Compound & Symmetry & Functional & Mass per unit volume [g/cm^3] & Formation energy with respect to competing phases [meV per atom] & Cohesive energy [eV per atom] \\
\hline
Ra3Ga2Se6 & C2/c & r2SCAN+rVV10 & 6.14 & 2 & 4.11 \\